β-Si3N4(0001) (surface groups per nm²: 6.0 Si-H, 6.0 NH), reaction RuO4 → RuO4(H)* (in which the surface's Si-H bond parts, with what it took from the surface in brackets), 1.50 nm² of surface per supercell
functional: rev-vdW-DF2//r2SCAN+rVV10
remark: r2SCAN+rVV10 missed its lab check on barriers; the path was followed in a higher electronic state
apparent activation energy relative to the separated reactants: -0.07 eV

gas-phase reaction AsH2(SMe) → AsH + MeSH
functional: CCSD(T)//PBE0-D3(BJ)
remark: not checked against measurements; the products need a change of spin
enthalpy of activation, ΔH‡, at T = 298 K for one step: 179.4 kJ mol⁻¹

amorphous InGaZnO4 of low density (5.53 g/cm³), Ga atom (neighbours O at 1.80, 1.81 and 1.85 Å; nearest metal In at 3.01 Å; 1.34 Å from the defect) at an O vacancy (charge +1; the missing O was bonded to 2 In and 1 Ga; nearest metals Ga at 1.3 Å, In at 1.9 Å, In at 2.7 Å, Ga at 3.3 Å and Zn at 3.6 Å)
functional: r2SCAN
remark: a learned potential made the glass; this form is never the stable one in HSE06
s contribution to the local spin moment in the PAW sphere: 0.045 electrons
p-projected spin density integrated over the atomic PAW sphere: 0.073 electrons
net spin of d character in the atom's projector augmented-wave sphere: 0.014 electrons

bare monoclinic HfO2(-111), Si atom (in SiH3; bonded to 3 H, and to O of the surface) of reacted Si2H6 (split into SiH3 (on O) and SiH3 (on Hf)), coverage 0.76 per nm²
functional: HSE06 ΔSCF on r2SCAN+rVV10 geometries
remark: not checked against measurements; other products may be lower
Si 2p3/2 core-level shift with respect to Si bound to 3 H and another Si in gaseous Si2H6: 0.41 eV

isolated system of one neutral lithium atom and one neutral osmium atom, lowest state found, V(r)/(Z_1Z_2e²/4πε_0r)
functional: scalar-relativistic r2SCAN
remark: not checked against measurements; lacks spin-orbit coupling, which matters here
ratio of the interatomic potential to the unscreened nuclear Coulomb repulsion at 1.3 Å: 0.00274
ratio of the interatomic potential to the unscreened nuclear Coulomb repulsion at 1.4 Å: 0.00178
ratio of the interatomic potential to the unscreened nuclear Coulomb repulsion at 1.5 Å: 0.00106
ratio of the interatomic potential to the unscreened nuclear Coulomb repulsion at 1.6 Å: 0.000482
ratio of the interatomic potential to the unscreened nuclear Coulomb repulsion at 1.8 Å: -0.000397
ratio of the interatomic potential to the unscreened nuclear Coulomb repulsion at 2 Å: -0.000968

hexagonal gallium(III) nitride, Sn–vacancy complex (Sn_Ga–V_Ga), ground-state configuration along the migration path
functional: PBEsol
remark: a rival form or path lies close; not checked against measurements
relaxation volume ΔV_rel of the -2 charge state, Fermi energy at the valence band edge: 8.5 Å3
defect relaxation volume in charge state -2 at EF = E_CBM: -2.7 Å3

non-crystalline In–Ga–Zn oxide with [In]:[Ga]:[Zn] = 3:1:1, In atom (with a share of the trapped electrons; neighbours O at 2.06, 2.24 and 2.25 Å; nearest metal In at 2.89 Å; 4.09 Å from the defect) at interstitial H (charge -1; as a hydroxyl; nearest metals Zn at 2.3 Å, Zn at 2.5 Å, In at 2.5 Å, In at 2.8 Å and Ga at 3.0 Å)
functional: r2SCAN
remark: not checked against measurements; a learned potential made the glass; metals trap two of the electrons, and in HSE06 such forms are almost never as stable as charge +1; includes a lasting rearrangement of the glass; without the cell's charged background, about 0.2 eV higher per unit of positive charge; with the core hole its sign may differ
initial-state In 1s binding energy relative to the average for indium in the defect-free film: 0.17 eV
initial-state indium 1s core-electron binding energy minus that of the same atom without the defect: -0.29 eV

gas-phase reaction GaH2(CF3) → GaH + CHF3
functional: transition-state theory on r2SCAN-D4//PBE0-D3(BJ)
remark: not checked against measurements
base-10 logarithm of the high-pressure limiting rate constant (in s⁻¹) at 200 °C: -11.2
base-10 logarithm of the high-pressure limiting rate constant (in s⁻¹) at 300 °C: -6.9
base-10 logarithm of the high-pressure limiting rate constant (in s⁻¹) at 400 °C: -3.8

aqueous reaction of OH⁻ with [B(OH)F2-OSiH3]⁻ (a cluster representing borosilicate glass) that breaks the B–O bond, microsolvated by 3 additional H2O, c(etchant) = 1 mol/L, dissociative path
functional: ωB97M-V/SMD//B3LYP-D4
remark: this method missed its lab check; continuum solvation is poor at so high a charge
electronic energy of the entrance-channel complex relative to the separated-reactant asymptote: -37.4 kJ mol⁻¹
electronic energy of the first transition state relative to the separated reactants (B-O breaks): 25.4 kJ/mol
electronic energy of the intermediate relative to the separated reactants (with the bond broken and nothing in its place): 9.8 kJ/mol
electronic energy of the second transition state relative to the separated reactants (B-O forms and H transfer): 23.5 kJ/mol
electronic energy of the product complex relative to the isolated reactants: -65.5 kJ mol⁻¹

amorphous In-Ga-Zn oxide (In:Ga:Zn = 1:1:2), Zn atom (bonded to 4 O; 3.19 Å from the defect) at interstitial H (charge -1; as H on metal; nearest metals Ga at 1.6 Å, Ga at 2.4 Å, In at 2.4 Å, Zn at 2.5 Å and Zn at 3.2 Å)
functional: r2SCAN
remark: such values missed their lab check; a learned potential made the glass; usually not the lowest form at this charge
electric quadrupole interaction constant C_Q(⁶⁷Zn): 21.2 MHz
EFG asymmetry parameter η: 0.30

Langmuir–Hinshelwood step Al(CH3)3Cl* + MoO2Cl* → Al(CH3)2Cl* + MoO2(CH3)Cl* on Mo(111)
functional: harmonic transition-state theory on rev-vdW-DF2
remark: this method missed its lab check on barriers; close to its periodic image, so may depend on the cell's size; the barrier may be far too high, as the path may not begin at the reactant's lowest pose; only an estimate, as no saddle converged; further bonds break past the saddle
log10 of the forward reaction rate per site in s⁻¹ at unit coverages and 200 °C: 3.4
log10 of the forward reaction rate per site in s⁻¹ at unit coverages and 300 °C: 5.1
log10 of the forward reaction rate per site in s⁻¹ at unit coverages and 400 °C: 6.3
log10 of the site-normalized backward rate constant in s⁻¹ at unit coverages, 300 °C: -4.7

H at an interstitial site in amorphous Ga-Zn oxide (Ga:Zn = 1:5 at. ratio), structure 4, 150 atoms per cell
functional: HSE06 (relaxed in HSE06) + transition-state theory with r2SCAN prefactors
remark: a learned potential made the glass; the activation energy is too high, to judge by measurements
Arrhenius activation energy of the defect diffusivity (q = +1, 100–400 °C): 1.03 eV
lg(D0 / cm² s⁻¹), charge state +1, Arrhenius fit over 100–400 °C: -1.6

RuI2(CO) → RuI2 + CO (gas phase)
functional: PBE0-D3(BJ)//ωB97X-D3(BJ)
remark: not checked against measurements
bond dissociation energy at 0 K: 1.73 eV

the aqueous cleavage of the Si-C bond of Si(OH)3-CH3 (a cluster model of a low-k organosilicate) by OH⁻ with N(CH3)4⁺, 3 further explicit waters, etchant at 1 mol/L, its parts already together, associative path
functional: LC-ωPBE-D3(BJ)/SMD//B3LYP-D4
remark: this method missed its lab check; B3LYP-D4 and ωB97M-V disagree, so the saddle may be misplaced
effective activation Gibbs energy at 25 °C (maximum rise above the lowest preceding minimum, reactants included): 138.1 kJ mol⁻¹
log10 of the reaction rate per bond in 1/s from the Eyring equation at 25 °C with the preassociated etchant complex at 1 M: -11.4

the reaction RuCp2* + H* → Ru(Cp)* + CpH* on Ru(0001) precovered with 10.1 H per nm², 1.59 nm² cell
functional: optB88-vdW//rev-vdW-DF2
remark: the same calculation in rev-vdW-DF2 missed its lab check on clean surfaces' barriers; the search may have missed a lower arrangement of the layer; the path may rise further; only an estimate, as no saddle converged
energy barrier measured from the isolated adsorbed reactants: 1.62 eV

non-crystalline In–Ga–Zn oxide with [In]:[Ga]:[Zn] = 10:1:1, O atom (bonded to 3 In; 3.46 Å from the defect) at an O vacancy (charge +2; the missing O was bonded to 3 In; nearest metals In at 2.1 Å, In at 2.3 Å, In at 2.5 Å, In at 2.9 Å and In at 3.4 Å)
functional: r2SCAN
remark: such values missed their lab check; a learned potential made the glass
oxygen-17 quadrupolar coupling C_Q: 5.33 MHz
EFG asymmetry parameter η: 0.25